{"compound": "tetragonal vanadium diselenide", "space_group": "P42/mnm", "method": "PBEsol", "density [g/cm³]": 5.919, "mean distance to the nearest neighbour [Å]": 2.403, "lattice constant a [Å]": 5.971, "lattice constant c [Å]": 3.287, "mean distance from the Se site to its 3 nearest neighbours [Å]": 2.425}
{"compound": "tetragonal W5Ru3 intermetallic", "space_group": "P-4m2", "method": "r2SCAN", "density [g/cm³]": 16.73, "mean distance to the nearest neighbour [Å]": 2.538, "lattice constant a [Å]": 4.961, "lattice constant c [Å]": 4.929, "mean distance from the Ru site to its first shell of neighbours [Å]": 2.807}
{"compound": "orthorhombic barium sodium oxide Ba2NaO3", "space_group": "Immm", "method": "r2SCAN", "density [g/cm³]": 5.163, "mean distance to the nearest neighbour [Å]": 2.359, "lattice constant a [Å]": 3.670, "lattice constant b [Å]": 4.343, "lattice constant c [Å]": 13.95, "mean distance from the Na site to its 4 nearest neighbours [Å]": 2.259}
{"compound": "rhombohedral barium strontium vanadium oxide BaSr2V2O8", "space_group": "R3m", "method": "HSE06", "density [g/cm³]": 4.674, "mean distance to the nearest neighbour [Å]": 1.883, "lattice constant a [Å]": 5.705, "lattice constant c [Å]": 20.51, "mean distance from Ba to its 6 nearest neighbours [Å]": 2.748, "mean distance from Sr to its 6 nearest neighbours [Å]": 2.689}
{"compound": "HgCd3Te4", "space_group": "Pmm2", "method": "r2SCAN", "density [g/cm³]": 6.161, "mean distance to the nearest neighbour [Å]": 2.840, "lattice constant a [Å]": 4.648, "lattice constant b [Å]": 9.284, "lattice constant c [Å]": 6.548, "mean distance from the Hg site to its 4 nearest neighbours [Å]": 2.848}
{"compound": "monoclinic zirconium molybdenum silicide ZrMoSi2", "space_group": "P21/m", "method": "r2SCAN", "density [g/cm³]": 6.384, "mean distance to the nearest neighbour [Å]": 2.558, "lattice constant a [Å]": 5.054, "lattice constant b [Å]": 4.044, "lattice constant c [Å]": 6.207, "β of the conventional cell [°]": 93.72}
{"compound": "La2InNiB2N2", "space_group": "P-4m2", "method": "r2SCAN", "density [g/cm³]": 7.115, "mean distance to the nearest neighbour [Å]": 1.948, "lattice constant a [Å]": 3.779, "lattice constant c [Å]": 8.186, "mean distance from the In site to its 4 nearest neighbours [Å]": 2.394}
{"compound": "tetragonal potassium sodium lutetium fluoride K2NaLuF6", "space_group": "I4/m", "method": "r2SCAN", "density [g/cm³]": 4.072, "mean distance to the nearest neighbour [Å]": 2.257, "lattice constant a [Å]": 6.025, "lattice constant c [Å]": 8.765, "mean distance from the K site to its 12 nearest neighbours [Å]": 3.057}